Calculations on Fm-3m CaS(100) on P63mc BeO(11-20) with r2SCAN+rVV10 with HSE06 band edges yield a valence band step from BeO to CaS of 3.07 eV and a conduction band step from BeO to CaS of -3.13 eV. Calculations on a film of Ba₂ZrS₄ (001) on ThSiO₄ (110) with r2SCAN+rVV10 with HSE06 band edges yield a valence band step from ThSiO₄ to Ba₂ZrS₄ of 2.77 eV and a conduction band step from ThSiO₄ to Ba₂ZrS₄ of -2.67 eV.